CaMn4O8 in Cm, no. 8 by r2SCAN+U → theoretical band gap Eg 1.40 eV
zircon-type scandium orthoarsenate by hybrid DFT (HSE06) → theoretical band gap Eg 6.09 eV
As4Ti2W3 in P42/m, no. 84 by DFT (r2SCAN) → theoretical band gap Eg 0.00 eV
Au6IBr3 in Cmcm by hybrid DFT (HSE06) → theoretical band gap Eg 1.97 eV
ClCuN in P-3m1, no. 164 by r2SCAN+D3 → theoretical band gap Eg 1.86 eV
Ag2BaSe4Si in I-42m, no. 121 by hybrid DFT (HSE06) → theoretical band gap Eg 1.20 eV [experiment: band gap 1.83 eV (tetragonal)]
InNbO6Sr2 in Fm-3m, no. 225 by r2SCANh → theoretical band gap Eg 5.07 eV
AgK3O2 in Ibam, no. 72 by hybrid DFT (HSE06) → theoretical band gap Eg 3.11 eV
CaCd2Sb2 in P-3m1, no. 164 by hybrid DFT (HSE06) → theoretical band gap Eg 0.81 eV
F6RhZn in R-3, no. 148 by hybrid DFT (HSE06) → theoretical band gap Eg 2.20 eV
C2O6SrZn in R-3, no. 148 by hybrid DFT (HSE06) → theoretical band gap Eg 6.05 eV
BeMgO2 in I-42d, no. 122 by PBE0 → theoretical band gap Eg 7.27 eV